Calculated properties

According to r2SCAN, tetragonal WSi2 in I4/mmm has a reflectivity difference ΔR between polarisations at λ = 350 nm of 15 points.
At the PBEsol level, the (111) surface of zinc-blende FeN in F-43m (no spin) shows a surface formation energy of 1.44 J m⁻².